LaBi2O3 [P-3m1] / a learned potential, harmonic, on a structure that the potential relaxed and DFT didn't / lowest optical phonon at Γ (negative if imaginary) by a learned potential 17 cm⁻¹ / highest phonon at Γ without the LO shift by a learned potential 703 cm⁻¹ / lowest phonon among the waves that double the cell (negative if imaginary) by a learned potential 10 cm⁻¹ / most imaginary phonon (negative, or 0 if there is none) by a learned potential -106 cm⁻¹ / top of the phonon spectrum by a learned potential 704 cm⁻¹
SnNbHTe [R3m] / r²SCAN / energy of formation -0.18 eV/atom